Computed values

* monoclinic CaBiNiO5 in P21/c, #14: r2SCAN+U Ni spin moment magnitude (with SOC) 1.94 μ_B
* tetragonal Mn2Fe5Al in I4/mmm, #139: r²SCAN K_0 143 GPa
* Ce3CuSnS7 in P63: r²SCAN saturation magnetization 0.13 T
* monoclinic Cs2HfCl4F2 in C2/m, #12: r2SCAN+rVV10 V_zz at the Cs nucleus -0.51 ×10²¹ V/m², Cs quadrupolar asymmetry parameter η_Q 0.34, magnitude of C_Q(Cs) 0.042 MHz, Cs NQR frequency ν_NQR (highest line) 0.009 MHz, V_zz at the Hf nucleus -37.0 ×10²¹ V/m², Hf quadrupolar asymmetry parameter η_Q 0.04
* rhombohedral Ca2Fe2Ni15 in R-3m, #166: r²SCAN total magnetic moment per atom 0.78 μ_B/atom
* tetragonal W2CoPt in I4/mmm, #139: r²SCAN bare conduction-electron plasma energy E_p 5.31 eV, unscreened plasma energy (minimum over polarisation directions) 4.00 eV, lowest plasmon energy 15.56 eV, localized surface plasmon resonance quality factor −ε_1/ε_2 at 633 nm 0.16, solar absorptance of an opaque sample 35 %, daylight transmittance of a 10 nm film 17 %
* monoclinic La3Sc2Se7 in C2/m, #12: r2SCAN+rVV10 avg. Bader charge (La) 1.79 e, avg. Bader charge (Sc) 1.76 e, avg. Bader charge (Se) -1.27 e
* Zr5Ru4Rh in P4/mmm: r²SCAN reflectivity for light of wavelength 450 nm 46 %, reflectivity for light of wavelength 550 nm 47 %, reflectivity for light of wavelength 633 nm 52 %, reflectivity for light of wavelength 650 nm 53 %
* tetragonal Sc2TiN3 in I4/mmm, #139: r²SCAN interband contribution to ε_2 at 0.5 eV 0.81, interband contribution to ε_2 at 0.75 eV 1.0, interband contribution to ε_2 at 1 eV 0.74, interband contribution to ε_2 at 1.25 eV 0.61, interband contribution to ε_2 at 1.5 eV 0.77, interband contribution to ε_2 at 2 eV 1.3
* KTlH2Cl4 in I422: r²SCAN electron effective mass for density of states calculations 1.1 m0, conduction-band effective DOS at 300 K 2.8e+19 cm⁻³, CB1–CB2 separation 0.75 eV, hole effective mass m_h* 0.81 m0, hole density-of-states effective mass 0.79 m0, effective DOS N_v (T = 300 K) 1.8e+19 cm⁻³
* rhombohedral PtTi3Te6 in R-3, #148: r²SCAN avg. Bader charge (Pt) -0.38 e, avg. Bader charge (Ti) 1.44 e, avg. Bader charge (Te) -0.66 e
* tetragonal PdAuAl4 in P4/mmm, #123: r²SCAN palladium 4d density of states at the Fermi energy per eV per palladium atom 0.13, gold 5d density of states at the Fermi energy per eV per gold atom 0.070, aluminum 3p density of states at the Fermi energy per eV per aluminum atom 0.38